Simulation summary

tetragonal InSn3 (I-42d); r²SCAN+rVV10; formation energy from the elements: 0.1 eV per atom
monoclinic Hf2V2Si3 (P2_1/c), dilute solid solution of copper; r2SCAN; solution energy of Cu: 0.73 eV; Cu solution enthalpy at saturation: 1.00 eV; change in supercell volume due to one Cu atom: 0.5 Å^3; heat of solution at saturation minus that from the element: 0.27 eV
rhombohedral K3TlLa4Se8 (R-3m); r²SCAN+rVV10; shear modulus: 22 GPa; elastic modulus: 56 GPa
monoclinic Ta3WSe8 (Cm), compare: mixture; LDA against the same mixture relaxed again; ΔE_LDA vs. competing-phase mixture: 4 meV per atom